First-principles data

formula & system & theory & remark & contribution of the assigned motion to the band [%] \\
\hline
α-cristobalite SiO2(101) with 4.9 single silanols per nm² & band of the bend of OH bonded to Hf and Si (mixed with the Si-O stretch of O bonded to Hf and Si; 2 modes per cell) at the reacting site after the step O-HfI3* + NH3 → O-HfI2(NH2)* + HI (earlier: HfI4 binds at O-H and loses I as HI), 1.6 nm² cell & r2SCAN+rVV10 & the product may have lower forms & 43 \\